formula & symmetry & system & functional & remark & result \\
\hline
Mg2Sn3O8 (magnesium tin oxide) & P63mc & (0001)-oriented surface & r²SCAN & may be polar & specific surface energy 0.9 J/m² \\
TlBiMn2O6 (thallium bismuth manganese oxide) & R3 & (0001)-oriented surface & r2SCAN+rVV10 & - & specific surface energy 0.3 J/m² \\
La19Ni11O40 (lanthanum nickel oxide) & P1 & - & r2SCAN+U & - & calculated density 6.88 g/cm³; decomposition energy (negative if stable) 31 meV per atom \\
Ru7Cu intermetallic & P-3m1 & - & r²SCAN & - & magnetization M 0.0 Bohr magnetons per atom \\